DFT results

compound, symmetry, case, method, remark, cell volume per atom [Å^3/atom]
tetragonal BaFeLaMg2, P4/mmm, Pmmm order, PET-OMat-S (machine-learned potential), -, 29
orthorhombic NiSc3, Cmcm, -, PET-OMat-S (machine-learned potential), -, 21
monoclinic Cs2GeS4SnSr, Cm, -, SevenNet-0 (machine-learned potential), -, 33
orthorhombic P2S2Se, Immm, -, DFT (LDA), -, 18
orthorhombic MgS4Ta2, Pnnm, -, hybrid DFT (HSE06), -, 18
Co2PtNi, P4/mmm, -1.6% biaxial strain in the (001) plane, DFT-PBEsol, -, 12
rhombohedral CaSiF6 (calcium hexafluorosilicate), R-3, -1% uniaxial strain along [0001], DFT-PBEsol, "doubtful: the pseudopotential, basis or grid may have caused an error", 14
monoclinic ordered Si0.5Sn0.5, Cm, -, DFT (LDA), -, 28